Simulation summary

| Compound | System | Functional | Remark | Shortest Cl-Si bond length between adsorbate and surface [Å] | Shortest B-C bond length between adsorbate and surface [Å] | Maximum adsorption-induced B–Cl bond length change [Å] |
|---|---|---|---|---|---|---|
| BCl3 adsorbed on bare 4H-SiC(11-20) | coverage 0.93 per nm², intact | r²SCAN+rVV10 | at best metastable, as a reacted form is lower in r2SCAN+rVV10 | 2.22 | 1.59 | 0.270 |